DFT results

Calculations on an In atom (bonded to 6 O; 2.72 Å from the defect) at interstitial H (charge -1; as a hydroxyl; nearest metals In at 2.4 Å, In at 2.7 Å, In at 2.8 Å, Ga at 2.9 Å and In at 3.4 Å) in amorphous multicomponent oxide with In, Ga and Zn cations in a mole ratio of 10:1:1 with LAK on r²SCAN geometries (remark: such values missed their lab check, which had only other elements; a learned potential made the glass; the structure isn't a minimum in HSE06; it may ionize in a larger cell; metals trap two of the electrons, and in HSE06 such forms are almost never as stable as charge +1; includes a lasting rearrangement of the glass) yield a C_Q(¹¹⁵In) of -228 MHz. With ωB97M(2) with measured sublimation enthalpies, we obtain for the reaction MoCp(CO)2(NO)(g) + 1/2 CH3CH(CH3)OH(g) → Mo(s) + 1/2 CpH(g) + 1/2 CH3C(CH3)O(g) + 5/8 CH2CHCCH(g) + 3/2 CO2(g) + 1/2 HCN(g) + 1/4 N2(g) (remark: the same calculation in ωB97M-V missed its lab check) a reaction enthalpy at 298 K of 0.10 eV.